Simulation summary

With LDA, we obtain for Li2O [P42/mnm, no. 136] ((001) biaxial strain, ε = +2%) a strain energy of 3.085 meV atom⁻¹ and a direction-averaged in-plane stress σip (positive for tension) of 2.667 GPa.
With r2SCAN, we obtain for Li2InAlSeS3 [P1] (+0.8% biaxial strain in the (001) plane) a strain energy of 0.355 meV atom⁻¹ and a direction-averaged in-plane stress σip (positive for tension) of 0.318 GPa.
Calculations on HfIrCu [Cmcm] (-2.25% biaxial strain in the (010) plane, other dimensions held) with PET-MAD-S 1.6 (machine-learned potential) yield a strain energy of 23.21 meV atom⁻¹ and a direction-averaged in-plane stress σip (positive for tension) of -10.76 GPa.
With PBEsol, we obtain for pyrite-type SnO2 [Pa-3] (+0.75% shear strain between [110] and [001]) a strain energy of 0.215 meV atom⁻¹ and a σ_shear of 0.827 GPa.
With PET-OMat-S (machine-learned potential), we obtain for Ti3Cu4 [I4/mmm] (-1% biaxial strain in the (001) plane) a strain energy of 1.703 meV atom⁻¹ and a direction-averaged in-plane stress σip (positive for tension) of -1.965 GPa.
Calculations on Mg4Zn3O7 [I4/mmm] (-1.5% biaxial strain in the (001) plane) with rigid-ion Morse (force field) yield a strain energy of 4.710 meV atom⁻¹ and a direction-averaged in-plane stress σip (positive for tension) of -5.610 GPa.
Calculations on CaSrI4 [P2/m, no. 10] ((100) biaxial strain, ε = +1%) with SevenNet-0+D3(BJ) (machine-learned potential) yield a strain energy of 0.713 meV atom⁻¹ and a direction-averaged in-plane stress σip (positive for tension) of 0.273 GPa.
Calculations on Al2GaN3 [Immm, no. 71] (uniaxial ε_[010] = -2.4%, ε⊥ = 0) with PBEsol yield a strain energy of 7.245 meV atom⁻¹ and a uniaxial stress (tension positive) of -11.43 GPa.
Calculations on Ca2SSe [R-3m, no. 166] (under uniaxial strain of -1.5% in the [0001] direction) with LDA yield a strain energy of 1.299 meV atom⁻¹ and a uniaxial stress (tension positive) of -1.204 GPa.
With PET-OMat-S (machine-learned potential), we obtain for GeSi2 [P3m1, no. 156] (under uniaxial strain of -2.4% in the [0001] direction) a strain energy of 6.147 meV atom⁻¹ and a uniaxial stress (tension positive) of -3.862 GPa.
Calculations on InAlSb2 [P-4m2] (+1.6% biaxial strain in the (001) plane) with r2SCAN yield a strain energy of 3.694 meV atom⁻¹ and a direction-averaged in-plane stress σip (positive for tension) of 1.132 GPa.
Calculations on Ca2NI [P63/mmc, no. 194] ((10-10) biaxial strain, ε = +3%) with r2SCAN+D3(BJ)-ATM yield a strain energy of 14.17 meV atom⁻¹ and a direction-averaged in-plane stress σip (positive for tension) of 3.198 GPa.